First-principles data

TaVSbTe6 (P3) | r2SCAN+rVV10 | ρ_calc: 7.12 g/cm3 | E_hull (compound itself excluded from the hull): 62 meV atom⁻¹ | cohesive energy (E_coh): 3.76 eV per atom | Fermi-level density of states: 0.44 per eV per atom